Calculations on a Se-vacancy complex in silicon (Si) (charge 0, spin 1, about C3v symmetry, nucleus: Si with 4 Si at 2.35 to 2.37 Å, 2.37 Å from the atom with the most spin, mean of 6 alike) with r2SCAN on HSE06 geometries (remark: the ground state is unsure) yield a spin density integrated over the atom's Voronoi cell of 0.045 electrons.